(101) surface of α-cristobalite SiO$_2$ with an areal chlorine density of 4.9 nm⁻², bis(cyclopentadienyl)ruthenium adsorbed, 1.63 nm² surface unit cell, gas-phase pressure of 10 Pa | transition-state theory on r2SCAN+rVV10 (remark: not checked against measurements) | log10 of the equilibrium fractional coverage by the intact molecule at 250 °C, ignoring reactions -8.4
bare Ru(10-10), HfCl4 adsorbed on a full inhibitor layer of aniline (bound by aniline → C6H6N* + ½ H2; 3.3 per nm²), less one molecule per cell,, 0.92 nm² cell | r2SCAN+rVV10 (remark: r2SCAN+rVV10's magnetism here may be an artefact) | minimum interatomic distance between Cl of the adsorbed molecule and H of the inhibitor layer 2.49 angstrom | shortest Cl–Ru distance between the molecule and the surface (Cl in the molecule, Ru in the surface) 2.52 angstrom | minimum interatomic distance between Hf of the adsorbed molecule and N of the inhibitor layer 2.21 angstrom | vertical distance of the precursor's Hf above the undisturbed layer's highest heavy atom 1.6 angstrom | Bader charge of the adsorbate -0.09 e
bare W(110), reaction Hf(NMe2)4 → C8H23HfN4* + H* (by C-H scission; Hf(NMe2)4 = tetrakis(dimethylamido)hafnium) at a full inhibitor layer of acetone (bound by acetone → C3H5O* + ½ H2; 4.7 per nm²), less one molecule per cell,, 1.48 nm² cell | optB88-vdW//r2SCAN+rVV10 (remark: not checked against measurements) | E$_{TS}$ relative to the separated reactants -0.23 eV | ΔE‡ (from the adsorbed state) 0.87 eV | ΔE$_{TS}$ = E$_{TS}$(with inhibitor) − E$_{TS}$(without inhibitor), best site on each surface 2.69 eV | reaction energy to the adsorbed products, relative to the separated reactants -0.79 eV
Mo(110), with half a layer of O in threefold hollows (2×1), tetrakis(dimethylamido)hafnium adsorbed on a full inhibitor layer of butanethiol (bound by BuSH → C4H9S* + ½ H2; 5.0 per nm²), 1.82 nm² cell, gas at 10 Pa | transition-state theory on r2SCAN+rVV10 (remark: not checked against measurements; with estimated vibrations) | log10 of the equilibrium fractional coverage by the intact molecule at 250 °C, ignoring reactions -9.2
amorphous HfO$_2$ with 6.7 OH/nm², reaction Hf(NMe2)4 → HfC8H24N4(H)* (in which the surface's O-H bond parts, with what it took from the surface in brackets; Hf(NMe2)4 = tetrakis(dimethylamido)hafnium) at a full inhibitor layer of (dimethylamino)dimethyl(3,3,3-trifluoropropyl)silane (bound by SiMe2(C2H4CF3)(NMe2) + H* → SiC5H10F3* + C2H7N; 1.7 per nm²), 1.19 nm² surface unit cell, gas-phase pressure of 10 Pa | transition-state theory on rev-vdW-DF2//r2SCAN+rVV10 (remark: not checked against measurements; one patch of a glass that a learned potential made; with estimated vibrations) | lg(k/s⁻¹) for the reaction starting from the adsorbed state, 250 °C 3.4
Cu2O(100) with 5.6 bridging OH per nm² (a model of copper's native oxide), carrying the product of O-H* + Mo(MeCp)(CO)2(NO) → O-Mo(CO)2(NO)* + MeCpH, H2 adsorbed, 1.43 nm² surface unit cell, gas-phase pressure of 10 Pa | transition-state theory on optB88-vdW//r2SCAN+rVV10 (remark: not checked against measurements) | log10 of the equilibrium fractional coverage by the intact molecule at 250 °C, ignoring reactions -10.0
clean Cu(111) surface, tricarbonyl(trimethylenemethane)ruthenium adsorbed on a full inhibitor layer of thiophene (bound by thiophene → C4H3S* + ½ H2; 4.7 per nm²), 1.48 nm² supercell | r2SCAN+rVV10 (remark: not checked against measurements) | molecular adsorption energy (negative if bound) -0.60 eV
amorphous Si3N4 with 4.3 NH2 and 4.3 NH per nm², reaction N-[C6H12BO2]* + Hf(NMe2)4 → N-Hf(NMe2)3* + [C6H12BO2]NMe2 (Hf(NMe2)4 = tetrakis(dimethylamido)hafnium) at a full inhibitor layer of pinacolborane (bound by HBpin + H* → BC6H12O2* + H2; 1.7 per nm²), less one molecule per cell,, 1.16 nm² cell, gas at 10 Pa | transition-state theory on rev-vdW-DF2//r2SCAN+rVV10 (remark: not checked against measurements; crowded by its periodic images; its edge-sharing tetrahedra may be unusually reactive; one patch of a glass that a learned potential made; the slab has a lower form; with estimated vibrations) | lg(k/s⁻¹) for the reaction starting from the adsorbed state, 250 °C -9.9
amorphous WO3 with 4.1 OH per nm² (a model of tungsten's native oxide), carrying the product of Mo(C6H6)2 → Mo(C6H6)* + C6H6, reaction Mo(C6H6)* + H2 → MoH(C6H6)* + H* (with that H on an atom that held the fragment), 1.46 nm² surface unit cell, gas-phase pressure of 10 Pa | transition-state theory on optB88-vdW//r2SCAN+rVV10 (remark: not checked against measurements; a higher saddle may lie on the way; a lower path may exist; a spin crossing wasn't calculated; its electronic state is in doubt; one patch of a glass that a learned potential made; the precursor's own reaction is doubtful; with estimated vibrations) | lg(k/s⁻¹) for the reaction starting from the adsorbed state, 250 °C 4.4
clean TiN(100) surface, reaction [C3H7O]* + MoO2Cl2 → Cl* + [C3H7O]MoO2Cl at a full inhibitor layer of isopropanol (bound by iPrOH → C3H7O* + ½ H2; 5.0 per nm²), less one molecule per cell,, 1.78 nm² supercell | optB88-vdW//r2SCAN+rVV10 (remark: not checked against measurements; in the adsorbed product the ligand only bridges to the surface) | reaction energy to the adsorbed products, relative to the separated reactants -1.06 eV
clean Co(0001) surface, reaction Ru(acac)2(CO)2 → Ru(acac)(CO)2* + acac* (Ru(acac)2(CO)2 = bis(acetylacetonato)dicarbonylruthenium), 1.47 nm² supercell | r2SCAN+rVV10 (remark: this method missed its lab check on barriers; a higher saddle may lie on the way; crowded by its periodic images; the adsorbed molecule has a nearly broken bond) | ΔE‡ (from the adsorbed state) 1.02 eV
clean c-TaN(100), distorted, reaction BuSH → SBu* + H* (by S-H scission, with the H going to the surface's N; BuSH = butanethiol), 1.54 nm² supercell | rev-vdW-DF2//r2SCAN+rVV10 (remark: not checked against measurements; a structure isn't fully relaxed; its electronic state is in doubt; the ideal slab's distortion is peculiar to this cell) | reaction energy to the adsorbed products, relative to the separated reactants -1.25 eV
Si0.5Ge0.5(100)-(2×1), with one H on each dimer atom, reaction Ge-H* + MoOCl4 → Ge-MoOCl3* + HCl, 1.22 nm² cell | r2SCAN+rVV10 (remark: not checked against measurements; one random arrangement of the alloy) | reaction energy to the adsorbed products, relative to the separated reactants -0.59 eV | reaction energy from the separated reactants to the separated products -0.34 eV | E$_{des}$ of the gaseous product 0.25 eV
O-Ru(EtCp)*-modified a-Al$_2$O$_3$ (7.2 OH per square nanometre), the chemisorbed product of O-H* + Ru(EtCp)(dmpd) → O-Ru(EtCp)* + Hdmpd, reaction Ru(EtCp)* + H2 → RuH(EtCp)* + H* (with that H on an atom that held the fragment), 1.11 nm² surface unit cell, gas-phase pressure of 10 Pa | transition-state theory on rev-vdW-DF2//r2SCAN+rVV10 (remark: not checked against measurements; one patch of a glass that a learned potential made; the slab has a lower form) | log10(k$_{rev}$/s⁻¹) at 250 °C 10.1
(2×1)-reconstructed Si(100) with each dimer capped by one OH and one H (OH groups all on the same side of the row), tricarbonyl(trimethylenemethane)ruthenium adsorbed on a full inhibitor layer of (dimethylamino)trimethylsilane (bound by SiMe3(NMe2) + H* → SiC3H9* + C2H7N; 3.4 per nm²), less one molecule per cell,, 1.18 nm² supercell | optB88-vdW//r2SCAN+rVV10 (remark: not checked against measurements) | molecular adsorption energy (negative if bound) -0.97 eV
hydroxylated monoclinic ZrO2(-111), with 4.5 bridging OH per nm², carrying the product of Mo(C6H6)2 → Mo(C6H6)* + C6H6, reaction Mo(C6H6)* + H2 → Mo(H2)* + C6H6 (with the co-reactant's H-H bond parted), 1.33 nm² supercell | ωB97M-V//r2SCAN+rVV10 (remark: not checked against measurements; the precursor's own reaction is doubtful) | reaction energy from the separated reactants to the separated products 2.52 eV | ΔE$_r$ for non-interacting reactants going to non-interacting products, with the surface annealed 1.88 eV